First-principles data

Formula	Symmetry	Case	Functional	Remark	Result
rhombohedral CaAgSeCl	R-3m	-1.5% (0001) biaxial strain	optB88-vdW	-	energy relative to the unstrained cell 1.594 meV/atom; mean in-plane stress, positive in tension -0.677 GPa
rhombohedral GaAl4As5	R3m	-	GAM	-	mean electron effective mass 0.08 electron masses
cubic Zr3TiAg4In4	P-43m	-	HSE06 hybrid DFT	-	volume 22.1 Å³ per atom
cubic Sr3AlO	Pm-3m	-	SevenNet-0 (machine-learned potential)	without LO-TO splitting	highest zone-center phonon frequency 203 cm⁻¹
hexagonal BCl3	P6_3/m	pressurized to 3 GPa	PBEsol+D3	without LO-TO splitting	highest zone-center phonon frequency 942 cm⁻¹
cubic Mg2HgSn	Fm-3m	-	GGA-PBEsol	-	longitudinal speed of sound in a polycrystal 3.333 km/s; transverse speed of sound in a polycrystal 1.698 km/s; elastic Debye temperature 202.3 K
rhombohedral BaGeO3	R-3	-0.5% (11-20) biaxial strain	HSE06 hybrid DFT	-	calculated band gap 5.11 eV
orthorhombic Pb4SnS3Se2	Imm2	-2% (100) biaxial strain	DFT-LDA	-	volume 25.1 Å³ per atom
K2CaH3F	Immm	+1% biaxial strain in the (001) plane	PBEsol+D4	without LO-TO splitting	highest zone-center phonon frequency 1242 cm⁻¹
Ge3SeTe2	Immm	-	rSCAN	doubtful: it includes the strain energy of another functional's geometry	formation energy -0.02 eV per atom
trigonal CGe4Si	P3m1	-	MGGAC	-	density of states within about 0.2 eV of the Fermi level 0.059 states/eV per atom
rhombohedral SnGe2C	R3m	-	DFT-LDA	-	elastic Debye temperature 411.7 K